DFT results

Calculations on Cl substituting for B in IrB (P-6m2) (1 in 18) with PET-OMat-S (machine-learned potential) yield a substitution energy E_sub of 3.52 eV.
With r2SCAN+D3(BJ)-ATM, we obtain for a Sb-on-Te substitution (next to 3 Na, 1 Sr and 2 Th) in Na₂SrThTe₄ (P2/m, monoclinic) (1 in every 16 substituted) (remark: doubtful: it includes the strain energy of another functional's geometry) a substitution energy E_sub of 2.32 eV.
Calculations on a Ti-on-Ta substitution in TaNb₂Ru₅ (Pbam, orthorhombic) (1 in every 4 substituted) with r2SCAN+SOC (remark: doubtful: it includes the strain energy of another functional's geometry) yield a substitution energy E_sub of -0.46 eV.
With GGA-PBEsol, we obtain for a Cl-on-O substitution (site 3 of 3) in LiRuPb₂O₆ (P2₁/c, monoclinic) (1 in every 24 substituted) (remark: doubtful) a substitution energy E_sub of 1.06 eV.
Calculations on Zr substituting for Zn in ZnTe (F-43m) (1 in 16) with PET-OMat-S (machine-learned potential) yield a substitution energy E_sub of 1.20 eV.
With GGA-PBEsol, we obtain for a Cl-on-Te substitution (site 2 of 6) in Be₃CdZn₂Te₆ (P3m1, trigonal) (1 in every 24 substituted) a substitution energy E_sub of 0.56 eV.
Calculations on an Au-on-Pb substitution (site 2 of 2) in Pb₃Sn₂HgSe₆ (P1̄, triclinic) (1 in every 9 substituted) with r2SCAN-L (remark: doubtful: it includes the strain energy of another functional's geometry) yield a substitution energy E_sub of 1.54 eV.
Calculations on a Cd-on-Ga substitution (site 3 of 5) in Ga₅P₄Sb (Cm, monoclinic) (1 in every 15 substituted) with PET-MAD-S 1.6+D3(BJ) (machine-learned potential) yield a substitution energy E_sub of 0.90 eV.
Calculations on a Cl-on-O substitution (2-fold site) in CuSiO₃ (copper(II) metasilicate) (Pmma, orthorhombic) (1 in every 18 substituted) with MACE-MPA-0+D3(BJ) (machine-learned potential) (remark: not the ground state) yield a substitution energy E_sub of 2.88 eV.
With r2SCAN+rVV10, we obtain for a Sr-on-Rb substitution in RbNbOBr₄ (C2, monoclinic) (1 in every 4 substituted) a substitution energy E_sub of -1.71 eV.
Calculations on a Hf-on-Ta substitution (3-fold site) in hexagonal perovskite Ba₅Ta₄O₁₅ (1 in every 4 substituted) with optB86b-vdW (remark: doubtful: it includes the strain energy of another functional's geometry) yield a substitution energy E_sub of 1.25 eV.
Calculations on a Zr-on-Sc substitution (8-fold site) in Sc₄Pt₂PdAg (R3̄m, rhombohedral) (1 in every 16 substituted) with HSE yield a substitution energy E_sub of 0.68 eV.
With LDA, we obtain for a Sr-on-Ca substitution (site 1 of 3) in breyite (monocalcium silicate) (1 in every 6 substituted) (remark: doubtful: it includes the strain energy of another functional's geometry) a substitution energy E_sub of 0.34 eV.
Calculations on a P-on-O substitution (site 3 of 3) in Y₃BiO₃ (P1̄, triclinic) (1 in every 12 substituted) with r²SCAN yield a substitution energy E_sub of 4.01 eV.
Calculations on a S-on-O substitution (next to 2 B) in YBO₂Se (Cmc2₁, orthorhombic) (1 in every 12 substituted) with MACE-MPA-0 (machine-learned potential) yield a substitution energy E_sub of 4.33 eV.
With HSE, we obtain for N substituting for O (site 2 of 2) in Cs4O5At (I4) (1 in 15) (remark: doubtful: it includes the strain energy of another functional's geometry) a substitution energy E_sub of 4.23 eV.